Calculated properties

P replacing Si at the coincidence heterointerface of the tetragonal polymorph of WSi2, (110) face, and the N-terminated (111) face of TiN, substituting on the most compressed Si site, one solute atom per 0.71 nm², matched at 4:9 surface cells, rotated by 0.2°, TiN strained by 1.2% and 0.4% / r2SCAN (remark: not checked against measurements; an idealized interface, with no sites tried inside the TiN) / E_seg vs. substitutional solute in bulk WSi2 (E_seg < 0: segregation favored) 0.90 eV
Mg replacing Si at the (114)[1-10] STGB in C11b WSi2, substituting on the most compressed Si site, one solute atom per 0.82 nm² / r2SCAN (remark: not checked against measurements) / E_seg vs. substitutional solute in bulk WSi2 (E_seg < 0: segregation favored) 0.28 eV